Computed values

3-atom Sn cluster on bare Ti-terminated TiN(111), unreacted with the surface / RPBE (remark: the same calculation in r2SCAN+rVV10 missed its lab check; a much lower form may have been missed; the program warned about an electronic state; the slab's magnetism may be an artefact) / energy of the heaped or upright form less the flat-lying form: 4.65 eV
Ir_5 cluster adsorbed on Ag(111), unreacted with the surface / r2SCAN+rVV10 (remark: this method missed its lab check; rests on an intact structure that is metastable against reacting with the surface) / energy of the heaped or upright form less the flat-lying form: 0.52 eV
cluster of 6 Ir atoms on α-cristobalite SiO2(101) with 4.9 surface F per nm², unreacted with the surface / HSE06+D3(BJ)//r2SCAN+rVV10 (remark: the same calculation in r2SCAN+rVV10 missed its lab check; rests on an intact structure that is metastable against reacting with the surface; the program warned about an electronic state; the flat form isn't level) / energy of the heaped or upright form less the flat-lying form: -1.31 eV
a 5-atom Ir cluster on bare ZrN(100), unreacted with the surface / r2SCAN+rVV10 (remark: this method missed its lab check; the flat form isn't level) / energy of the heaped or upright form less the flat-lying form: -1.41 eV
a 4-atom Ag cluster on monolayer h-BN, unreacted with the surface / RPA@PBEsol//r2SCAN+rVV10 (remark: not checked against measurements; its convergence wasn't tested) / energy of the heaped or upright form less the flat-lying form: -0.13 eV
Au_2 cluster on the clean α-Al2O3(0001) surface, unreacted with the surface / HSE06+D3(BJ)//r2SCAN+rVV10 (remark: the same calculation in r2SCAN+rVV10 missed its lab check; the flat form isn't level) / energy of the heaped or upright form less the flat-lying form: 0.51 eV
a 2-atom Ni cluster on θ-TaN(0001), with a full layer of NH in the places of the next N, unreacted with the surface / r2SCAN+rVV10 (remark: this method missed its lab check; rests on an intact structure that is metastable against reacting with the surface; the slab's magnetism may be an artefact; an idealized termination) / energy of the heaped or upright form less the flat-lying form: -0.01 eV
Au_5 cluster on monolayer MoS2, unreacted with the surface / rev-vdW-DF2 (remark: the same calculation in r2SCAN+rVV10 missed its lab check; the flat form isn't level) / energy of the heaped or upright form less the flat-lying form: -0.30 eV
a 6-atom Mn cluster on W(110), unreacted with the surface / RPBE (remark: the same calculation in r2SCAN+rVV10 missed its lab check) / energy of the heaped or upright form less the flat-lying form: 1.23 eV
Au_3 cluster on the clean AlN(10-10) surface, unreacted with the surface / rev-vdW-DF2 (remark: the same calculation in r2SCAN+rVV10 missed its lab check) / energy of the heaped or upright form less the flat-lying form: 0.58 eV
Ta_5 cluster adsorbed on Cu(100), unreacted with the surface / r2SCAN+rVV10 (remark: this method missed its lab check) / energy of the heaped or upright form less the flat-lying form: -0.34 eV
Pt_3 cluster on graphene, unreacted with the surface / rev-vdW-DF2 (remark: the same calculation in r2SCAN+rVV10 missed its lab check) / energy of the heaped or upright form less the flat-lying form: -1.09 eV